First-principles data

Crystal; System; Method; Remark; Result
the gas-phase reaction HfCl3(NHiPr) → HfHCl3 + HN=CMe2; -; PBE0-D3(BJ); -; "modulus of the imaginary harmonic frequency of the transition structure 204 cm-1; breaking C-H bond length in the transition state 1.932 angstrom; breaking Hf-N bond length in the transition state 2.236 angstrom; Hf-H distance of the forming bond at the TS 1.869 angstrom"
β-Si3N4(0001) slab terminated by 6.0 NH2 and 6.0 NH per square nanometer of surface; Cl atom (bonded to Ta) of intact adsorbed TaCl5, coverage 0.67 × 10¹⁴ cm⁻²; r2SCAN ΔSCF on r2SCAN+rVV10 geometries; "its lab check passed, but had no case like this; a bond of the surface opens"; Cl 2p3/2 XPS peak position on a binding-energy scale zeroed at the adsorbate-free surface's vacuum level and calibrated with one measured line 201.44 eV
bare Ru(0001) surface; "Cl atom (in Cl2Si; bonded to Si, and to Ru of the surface) of reacted SiHCl3 (split into Cl2Si (on Ru), H (on Ru) and Cl (on Ru)), coverage 0.99 × 10¹⁴ cm⁻²"; r2SCAN ΔSCF on r2SCAN+rVV10 geometries; "not checked against measurements; other products may be lower"; "ΔBE(Cl 2p3/2) vs. Cl bonded to Si in SiHCl3(g) (adsorbate-free surface work function Φ added) -2.77 eV; initial-state term of ΔEB(Cl 2p3/2) relative to Cl attached to Si in SiHCl3 gas, after adding the work function Φ of the adsorbate-free surface 0.35 eV; final-state effect on the Cl 2p3/2 core-electron binding energy shift from Cl bonded to Si in gaseous SiHCl3, with energy scales aligned by adding the adsorbate-free surface's work function -3.12 eV"
hydroxylated α-Al2O3(0001) surface with 15.3 bridging OH groups per nm²; "C atom (bonded to H, O and 2 C; one of 4 alike) of intact adsorbed Hf(OiPr)4, coverage 0.73 × 10¹⁴ cm⁻²"; HSE06 ΔSCF on r2SCAN+rVV10 geometries; not checked against measurements; core-level C 1s binding-energy shift (relative to C bonded to H, O and 2 C in gaseous Hf(OiPr)4) -0.94 eV
Ta(NH)F4* → Ta(HF)NF3* on the N-terminated ε-TaN(10-11) surface; -; RPBE//rev-vdW-DF2; this method puts whole depositions too far uphill; reaction energy with each species adsorbed separately 0.88 eV
gaseous V(NMe2); name: (dimethylamido)vanadium; r2SCAN-D4//ωB97X-D3(BJ); not checked against measurements; "first vertical ionization energy 6.31 eV; adiabatic IP 6.18 eV; VEA 0.33 eV; EA_ad 0.37 eV; vertical detachment energy of the anion 0.39 eV"
reaction Ru(CH3NC(CH3)NCH2)* → Ru* + CH3NC(CH3)NCH2* on Ru/Si-terminated CsCl-type RuSi(110); -; r2SCAN+rVV10//rev-vdW-DF2; "the same calculation in rev-vdW-DF2 missed its lab check; the saddle is mainly another motion than the bond's breaking"; transition-state energy relative to the adsorbed reactant 1.45 eV
gaseous Sb(CF3)2; name: bis(trifluoromethyl)antimony; r2SCAN-D4//ωB97X-D3(BJ); not checked against measurements; "first vertical ionization energy 9.42 eV; IE_ad (rearranged cation structure) 8.57 eV; VEA 2.14 eV; EA_ad 2.33 eV; vertical detachment energy of the anion 2.44 eV"